{"formula": "methylated a-SiO2 slab modeling SiOCH, bearing 2.8 Si-CH3 groups and 1.4 OH groups per nm²", "case": "reaction O-H* + MoCl5 → O-MoCl4* + HCl, A = 1.45 nm² per cell", "xc": "r2SCAN+rVV10", "remark": "one patch of a glass that a learned potential made; the slab may have a lower form", "qB(reacting H, TS) from Bader charge analysis [e]": 0.52, "qB(reacting Mo, TS) from Bader charge analysis [e]": 2.20, "qB(reacting Cl, TS) from Bader charge analysis [e]": -0.49}
{"formula": "hydroxylated monoclinic ZrO2(-111), with 4.5 bridging OH per nm²", "case": "reaction O-H* + Hf(NMe2)4 → O-Hf(NMe2)3* + HNMe2 (Hf(NMe2)4 = tetrakis(dimethylamido)hafnium) at a full inhibitor layer of trimethoxy(propyl)silane (bound by Si(nPr)(OMe)3 + H* → SiC5H13O2* + CH4O; 2.3 per nm²), less one molecule per cell,, 1.33 nm² cell", "xc": "r2SCAN+rVV10", "qB(reacting H, TS) from Bader charge analysis [e]": 0.57, "qB(reacting Hf, TS) from Bader charge analysis [e]": 2.53, "qB(reacting N, TS) from Bader charge analysis [e]": -1.22}
{"formula": "amorphous Al2O3 with 7.2 OH per nm²", "case": "reaction O-H* + ZnEt2 → O-ZnEt* + C2H6 (ZnEt2 = diethylzinc), 1.11 nm² cell", "xc": "r2SCAN+rVV10", "remark": "one patch of a glass that a learned potential made; the slab has a lower form", "qB(reacting H, TS) from Bader charge analysis [e]": 0.46, "qB(reacting Zn, TS) from Bader charge analysis [e]": 0.96, "qB(reacting C, TS) from Bader charge analysis [e]": -0.41}
{"formula": "amorphous Si3N4 with surface densities of 4.3 NH2 and 4.3 NH per nm²", "case": "reaction N-H* + MoO2Cl2 → N-MoO2Cl* + HCl at a full inhibitor layer of butyltrihydroxysilane (bound by Si(nBu)(OH)3 + NH2* → SiC4H11O3* + NH3; 3.4 per nm²), less one molecule per cell,, A = 1.16 nm² per cell", "xc": "r2SCAN+rVV10", "remark": "an unconfirmed saddle; one patch of a glass that a learned potential made; the reference layer relaxed to a lower form; the slab has a lower form", "qB(reacting H, TS) from Bader charge analysis [e]": 0.51, "qB(reacting Mo, TS) from Bader charge analysis [e]": 2.56, "qB(reacting Cl, TS) from Bader charge analysis [e]": -0.68}
{"formula": "amorphous HfO2 film surface with an areal OH density of 6.7/nm²", "case": "reaction O-H* + Si(nPr)(OMe)3 → O-Si(nPr)(OMe)2* + MeOH (Si(nPr)(OMe)3 = trimethoxy(propyl)silane), A = 1.19 nm² per cell", "xc": "r2SCAN+rVV10", "remark": "one patch of a glass that a learned potential made", "qB(reacting H, TS) from Bader charge analysis [e]": 0.64, "qB(reacting Si, TS) from Bader charge analysis [e]": 3.22}